Calculated properties

At the r2SCAN meta-GGA level, rhombohedral Sr4Ru3O12 (space group R-3, rhombohedral) shows a net magnetization of 0.11 μB per atom.